Computed values

fluorinated monoclinic HfO2(-111), with 18.3 F per nm², after adding 3.1 HF per nm², one impact of a neutral 25 eV Ar atom, incident along the normal, aimed at a point 0.1 Å from the highest Hf atom, on a line that passes 0.82 Å from F 1.7 Å above the top and 0.10 Å from Hf at the top, slab at 0 K by PBEsol on r2SCAN geometries (remark: not checked against measurements; a longer run might end differently; one trajectory, not a mean) => net impact-induced energy change after slab relaxation, counting departed species at rest and taking the unimpacted slab plus free projectile as zero 1.42 eV
Si(100)-(2×1) with Br-saturated dimers (1 Br on each dimer Si), one impact of a neutral 25 eV Br atom, incident along the surface normal, aim point 0.1 Å from the topmost Si, trajectory 0.77 Å from Br (2.1 Å above the top) and 0.10 Å from a top Si, T = 0 K by r2SCAN+rVV10 on r2SCAN geometries (remark: not checked against measurements; one trajectory, not a mean) => energy of the relaxed slab containing the Br, plus the ejecta at rest, minus that of the untouched slab and the free projectile 4.13 eV
p(2×2) buckled-dimer model of the bare Si₀.₅Ge₀.₅(100) surface, one impact of a neutral 25 eV Ar atom, incident along the normal, aimed at a point 0.1 Å from the highest atom, which is Ge, on a line that passes 0.09 Å from Ge at the top and 1.84 Å from Ge 1.7 Å below the top, slab at 0 K by r2SCAN (remark: not checked against measurements; a longer run might end differently; one trajectory, not a mean) => net impact-induced energy change after slab relaxation, counting departed species at rest and taking the unimpacted slab plus free projectile as zero 3.47 eV
tungsten (110) after deposition of 7.1 Cl per nm² onto the bare surface, one impact of a neutral 25 eV Ar atom, incident at 0° to the surface normal, trajectory 1.48 Å from Cl (height 1.9 Å above the top) and 0.57 Å from a top-level W, 0 K slab by r2SCAN (remark: not checked against measurements; one trajectory, not a mean) => net impact-induced energy change after slab relaxation, counting departed species at rest and taking the unimpacted slab plus free projectile as zero 1.68 eV
bare amorphous InGaZnO4, one impact of a neutral 25 eV Ar atom, incident along the normal, on a line that passes 1.57 Å from Ga 1.9 Å below the top and 1.76 Å from O 2.2 Å below the top, slab at 0 K by RPBE on r2SCAN geometries (remark: not checked against measurements; one trajectory, not a mean; a learned potential made the glass) => energy of the relaxed slab containing the Ar, plus the ejecta at rest, minus that of the untouched slab and the free projectile 2.31 eV
GaN(0001) with 75% of a monolayer of Cl, counted per top Ga atom, one impact of a neutral 15 eV Ar atom, 0° incidence, line of flight 1.42 Å from Cl located 1.8 Å above the top and 0.16 Å from Ga located 0.1 Å under the top, surface temperature 0 K by r2SCAN+rVV10 on r2SCAN geometries (remark: not checked against measurements; one trajectory, not a mean; too near zero to tell its sign) => net impact-induced energy change after slab relaxation, counting departed species at rest and taking the unimpacted slab plus free projectile as zero 0.01 eV
Mo(110) covered by a half-monolayer O adlayer in threefold hollows, (2×1) periodicity, one impact of a neutral 25 eV Xe atom, incident along the normal, on a line that passes 0.97 Å from Mo 0.1 Å below the top and 1.70 Å from Mo at the top, slab at 0 K by r2SCAN+rVV10 on r2SCAN geometries (remark: not checked against measurements; one trajectory, not a mean) => net impact-induced energy change after slab relaxation, counting departed species at rest and taking the unimpacted slab plus free projectile as zero 0.59 eV
clean amorphous Al₂O₃ surface, one impact of a neutral 25 eV Ar atom, normal incidence, aimed 0.1 Å from the highest atom (O), path passing 0.10 Å from O at the top and 1.49 Å from Al 0.5 Å below the top, slab at 0 K by r2SCAN (remark: not checked against measurements; one trajectory, not a mean; a learned potential made the glass) => net impact-induced energy change after slab relaxation, counting departed species at rest and taking the unimpacted slab plus free projectile as zero 0.69 eV
single-silanol α-cristobalite SiO₂(101) (4.9 nm⁻²) dosed with 2.5 nm⁻² HCl, one impact of a neutral 50 eV Ar atom, incident along the normal, on a line that passes 1.64 Å from O 0.3 Å below the top and 1.97 Å from H at the top, slab at 0 K by r2SCAN (remark: not checked against measurements; a longer run might end differently; one trajectory, not a mean) => energy of the relaxed slab containing the Ar, plus the ejecta at rest, minus that of the untouched slab and the free projectile 11.51 eV